Q: What does PBEsol give for Si: silicon with 2 C and 2 O added, structure 2c71a6?
A: The energy change from the start is 0.11 eV.